First-principles data

Crystal; Symmetry; Method; Result
Ca2AgGa4Al3; P-4m2; r²SCAN; "electrons per atom (filled shells, Al 3p) 2.3; band centre from the Fermi level (filled shells, Al 3p) -3.48 eV"
ZrTi2Ru; Immm; r²SCAN; "electrons per atom (filled shells, Zr 4d) 3.1; band centre from the Fermi level (filled shells, Zr 4d) -2.11 eV; electrons per atom (filled shells, Ti 3d) 2.9; band centre from the Fermi level (filled shells, Ti 3d) -1.49 eV; electrons per atom (filled shells, Ru 4d) 7.4; band centre from the Fermi level (filled shells, Ru 4d) -2.82 eV"
monoclinic AcBeZrN3; P21/m, #11; r²SCAN; "electrons per atom (filled shells, N 2p) 4.1; band centre from the valence band top (filled shells, N 2p) -2.18 eV"
Pd8Au2Se; Imm2; r²SCAN; "electrons per atom (filled shells, Pd 4d) 9.3; band centre from the Fermi level (filled shells, Pd 4d) -2.39 eV; electrons per atom (filled shells, Au 5d) 9.7; band centre from the Fermi level (filled shells, Au 5d) -3.86 eV; electrons per atom (filled shells, Se 4p) 4.0; band centre from the Fermi level (filled shells, Se 4p) -6.23 eV"
TiNbVAl; F-43m; r²SCAN; "electrons per atom (filled shells, Al 3p) 2.6; band centre from the Fermi level (filled shells, Al 3p) -2.34 eV"
CoAsO2Cl; P21/m; r2SCAN+U; "electrons per atom (filled shells, Co 3d) 7.2; band centre from the valence band top (filled shells, Co 3d) -3.55 eV; electrons per atom (filled shells, As 4s) 1.5; band centre from the valence band top (filled shells, As 4s) -7.60 eV; electrons per atom (filled shells, As 4p) 1.7; band centre from the valence band top (filled shells, As 4p) -4.34 eV"
trigonal ZrTi3Zn8; P3m1, #156; r²SCAN; "electrons per atom (filled shells, Zr 4d) 3.7; band centre from the Fermi level (filled shells, Zr 4d) -1.83 eV; electrons per atom (filled shells, Ti 3d) 3.1; band centre from the Fermi level (filled shells, Ti 3d) -1.27 eV; electrons per atom (filled shells, Zn 3d) 9.9; band centre from the Fermi level (filled shells, Zn 3d) -7.50 eV"
trigonal BaSc2P2; P-3m1, #164; r2SCAN+rVV10; "electrons per atom (filled shells, Ba 5p) 6.0; band centre from the Fermi level (filled shells, Ba 5p) -13.99 eV; electrons per atom (filled shells, Sc 3d) 1.8; band centre from the Fermi level (filled shells, Sc 3d) -2.16 eV; electrons per atom (filled shells, P 3p) 4.4; band centre from the Fermi level (filled shells, P 3p) -3.10 eV"
tetragonal FeCoIr; I4mm, #107; r²SCAN; "electrons per atom (filled shells, Fe 3d) 6.6; band centre from the Fermi level (filled shells, Fe 3d) -3.43 eV; electrons per atom (filled shells, Co 3d) 7.7; band centre from the Fermi level (filled shells, Co 3d) -3.00 eV; electrons per atom (filled shells, Ir 5d) 8.1; band centre from the Fermi level (filled shells, Ir 5d) -3.31 eV"
tetragonal TbCoGa5; P4/mmm, #123; r²SCAN; "electrons per atom (filled shells, Ga 4p) 2.0; band centre from the Fermi level (filled shells, Ga 4p) -3.66 eV"
Ca2RhZn3; R-3m; r²SCAN; "electrons per atom (filled shells, Rh 4d) 8.9; band centre from the Fermi level (filled shells, Rh 4d) -2.22 eV; electrons per atom (filled shells, Zn 3d) 10; band centre from the Fermi level (filled shells, Zn 3d) -7.41 eV"
tetragonal SrCaIr2Si2; P4mm, #99; r²SCAN; "electrons per atom (filled shells, Ir 5d) 8.2; band centre from the Fermi level (filled shells, Ir 5d) -3.54 eV; electrons per atom (filled shells, Si 3p) 3.2; band centre from the Fermi level (filled shells, Si 3p) -3.60 eV"
tetragonal Ni2ZnGe; P4/mmm, #123; r²SCAN; "electrons per atom (filled shells, Ge 4p) 3.3; band centre from the Fermi level (filled shells, Ge 4p) -4.90 eV"
orthorhombic NaLiWS4; Cmcm, #63; r2SCAN+rVV10; "electrons per atom (filled shells, W 5d) 4.5; electrons per atom (filled shells, S 3p) 4.7; band centre from the valence band top (filled shells, S 3p) -2.07 eV"
cubic V15Pt; Pm-3m, #221; r²SCAN; "electrons per atom (filled shells, V 3d) 4.0; band centre from the Fermi level (filled shells, V 3d) -1.39 eV; electrons per atom (filled shells, Pt 5d) 8.8; band centre from the Fermi level (filled shells, Pt 5d) -4.71 eV"
Cs5Bi2At; I4/mcm; r2SCAN+rVV10; "electrons per atom (filled shells, At 6p) 5.7; band centre from the valence band top (filled shells, At 6p) -3.81 eV"
tetragonal Cs2OsBrCl5; I4mm, #107; r2SCAN+rVV10; "electrons per atom (filled shells, Cs 5p) 6.0; band centre from the valence band top (filled shells, Cs 5p) -7.51 eV; electrons per atom (filled shells, Os 5d) 6.1; band centre from the valence band top (filled shells, Os 5d) -3.55 eV; electrons per atom (filled shells, Br 4p) 5.4; band centre from the valence band top (filled shells, Br 4p) -2.62 eV"
BaLaIr; P-3m1; r2SCAN+rVV10; "electrons per atom (filled shells, Ba 5p) 5.9; band centre from the Fermi level (filled shells, Ba 5p) -14.18 eV; electrons per atom (filled shells, La 5d) 2.3; band centre from the Fermi level (filled shells, La 5d) -2.46 eV; electrons per atom (filled shells, La 4f) 0.2; band centre from the Fermi level (filled shells, La 4f) -2.42 eV"
monoclinic CrIrSe4; P21/c, #14; r²SCAN; "electrons per atom (filled shells, Cr 3d) 4.9; band centre from the Fermi level (filled shells, Cr 3d) -2.87 eV; electrons per atom (filled shells, Ir 5d) 7.7; band centre from the Fermi level (filled shells, Ir 5d) -3.66 eV; electrons per atom (filled shells, Se 4p) 4.3; band centre from the Fermi level (filled shells, Se 4p) -4.45 eV"
monoclinic CsLi2(SH)3; P21/m, #11; r²SCAN; "electrons per atom (filled shells, Cs 5p) 6.0; band centre from the valence band top (filled shells, Cs 5p) -7.40 eV; electrons per atom (filled shells, H 1s) 0.6; band centre from the valence band top (filled shells, H 1s) -5.37 eV; electrons per atom (filled shells, S 3p) 5.0; band centre from the valence band top (filled shells, S 3p) -1.48 eV"
monoclinic Cu5Ge; C2/m, #12; r²SCAN; "electrons per atom (filled shells, Cu 3d) 9.8; band centre from the Fermi level (filled shells, Cu 3d) -3.29 eV; electrons per atom (filled shells, Ge 4s) 1.6; band centre from the Fermi level (filled shells, Ge 4s) -9.28 eV; electrons per atom (filled shells, Ge 4p) 3.5; band centre from the Fermi level (filled shells, Ge 4p) -4.43 eV"
Au5In2; C2/c; r²SCAN; "electrons per atom (filled shells, Au 5d) 9.7; band centre from the Fermi level (filled shells, Au 5d) -4.68 eV; electrons per atom (filled shells, In 5s) 1.3; band centre from the Fermi level (filled shells, In 5s) -6.06 eV; electrons per atom (filled shells, In 5p) 2.4; band centre from the Fermi level (filled shells, In 5p) -4.15 eV"
monoclinic K2ReBr4F2; C2/m, #12; r2SCAN+rVV10; "electrons per atom (filled shells, F 2p) 5.6; band centre from the valence band top (filled shells, F 2p) -4.67 eV"
TaCrGaC; P-3m1; r²SCAN; "electrons per atom (filled shells, Ta 5d) 3.9; band centre from the Fermi level (filled shells, Ta 5d) -3.66 eV; electrons per atom (filled shells, Cr 3d) 4.9; band centre from the Fermi level (filled shells, Cr 3d) -2.44 eV; electrons per atom (filled shells, Ga 4s) 1.2; band centre from the Fermi level (filled shells, Ga 4s) -6.42 eV"